crystal; space group; case; theory; maximum long-time d-shell magnetic moment in the paramagnetic phase [μB]; largest instantaneous d-shell magnetic moment [μB]
rhombohedral CdMoF6; No. 148; (0001) biaxial strain, ε = +1.6%; PBEsol+DMFT; 1.868; 2.091
tetragonal FePt2Ga; No. 139; uniaxially strained by +2% along [001], zero transverse strain; PBEsol+DMFT; 2.708; 2.862